Task: estimate the RPBE result for an O3≡Si• dangling bond near the SiO₂/Si(110) interface (4.3 Å into the amorphous SiO2 from interface 2, total charge 0, reaction: Si• + H2O → Si-OH + H) (remark: one path at one site in one model; an end point may not be fully relaxed; more than one step, with one saddle converged; r2SCAN's zero-point terms may not suit the hybrids; not checked against measurements).
Answer: energy at the top of the minimum-energy path relative to the unreacted neutral dangling bond and isolated H₂O 0.61 eV

Q: What does RPBE give for a dangling bond of As3≡Ga• type near the GaAs(110)/HfO₂ interface (1.0 Å into the GaAs from interface 2, the lower (110) face of GaAs against HfO2, total charge 0, reaction: Ga• + H2O → Ga-OH + H) (remark: one path at one site in one model; the released atom ends up bonded, not free; not checked against measurements)?
A: The energy at the top of the minimum-energy path relative to the unreacted neutral dangling bond and isolated H₂O is 1.15 eV and the energy of the final state with respect to the neutral dangling bond plus free H₂O is 0.58 eV.